LAK on r²SCAN geometries predicts that an O atom (bonded to 2 In, 1 Ga and 1 Zn; 3.87 Å from the defect) at interstitial H (charge +1; as a hydroxyl; nearest metals Zn at 2.4 Å, In at 2.5 Å, In at 2.7 Å, In at 2.7 Å and Zn at 3.6 Å) in low-density non-crystalline InGaZnO$_4$ (mass density 5.24 g/cm³) (remark: such values missed their lab check; a learned potential made the glass) has a ¹⁷O C_Q of 4.68 MHz.